Calculated properties

* (UO2)2(C2O4)(OH)2·2H2O in P-1: r²SCAN+rVV10 C24 -1.8 GPa, C25 -5.9 GPa, C26 -10.2 GPa, C34 3.0 GPa, C35 -33.1 GPa, C36 -11.2 GPa
* ordered ScCd0.2Zn0.8 in P4/mmm, No. 123: r2SCAN plasma frequency 3.87 eV, rms band velocity at the Fermi level 3.78 ×10⁵ m/s, resistivity–mean free path product (ρλ) 13.4 ×10⁻¹⁶ Ω m², minimum plasma frequency 3.39 eV, plasma frequency along the direction where it is highest 4.08 eV, best-axis ρλ 12.1 ×10⁻¹⁶ Ω m²
* Zr3Nb2Ge3 in P63/mcm: r2SCAN ε2^inter(0.5 eV) 49, ε2^inter(0.75 eV) 33, ε2^inter(1 eV) 23, ε2^inter(1.25 eV) 27, ε2^inter(1.5 eV) 28, ε2^inter(2 eV) 23
* LaPtGa6 in P4/mmm, No. 123: r2SCAN Ga 4s electron count per atom (filled states) 1.0, occupied Ga 4s band centre relative to EF -6.92 eV, Ga 4p electron count per atom (filled states) 2.1, occupied Ga 4p band centre relative to EF -3.71 eV
* Tl2RaBr8 in C2/m, No. 12: r²SCAN+rVV10 electron effective mass at 5° from the a axis 0.26 m_e, me* along b 0.38 m_e, me* at 5° from the ab-plane normal 1.1 m_e
* CsLiO in Cmce, No. 64: HSE06 calculated band gap 3.80 eV
* NaCuTiO3 in Pnma, No. 62: r2SCAN absolute value of the nuclear quadrupole coupling constant of copper 43.2 MHz, position of the highest-frequency peak in the copper NQR spectrum 21.6 MHz, electric field gradient Vzz at Ti -2.56 ×10²¹ V/m², electric field gradient asymmetry η at the titanium nucleus 0.80, absolute value of the nuclear quadrupole coupling constant of titanium 15.3 MHz, position of the highest-frequency peak in the titanium NQR spectrum 3.06 MHz
* K2Pb(BO3)2 in R-3m, No. 166: r2SCAN average atomic basin volume of potassium from Bader analysis 17.7 Å³, average atomic basin volume of lead from Bader analysis 13.3 Å³, average atomic basin volume of boron from Bader analysis 1.7 Å³, average atomic basin volume of oxygen from Bader analysis 15.5 Å³
* C2H2BrN3Zn in P21/c, No. 14: r²SCAN+rVV10 average electron effective mass 3.80 m_e
* CoRh2Te2 in Ibam, No. 72: r2SCAN average partial charge on cobalt by Bader partitioning 0.11 e, average partial charge on rhodium by Bader partitioning -0.21 e, average partial charge on tellurium by Bader partitioning 0.15 e
* HfCoSi2 in Immm: r2SCAN average partial charge on hafnium by Bader partitioning 1.49 e, average partial charge on cobalt by Bader partitioning -0.59 e, average partial charge on silicon by Bader partitioning -0.45 e
* BC8 Si: HSE06 calculated band gap 0.00 eV [measured: band gap = 0.03 eV (BC8, direct)]